Computed values

When AgC4N3 [Fdd2] is calculated with r²SCAN, the static relative permittivity is 5.
We ran r²SCAN on Y2Si2O(P2O7)3 [R-3c] and found that its static relative permittivity is 5.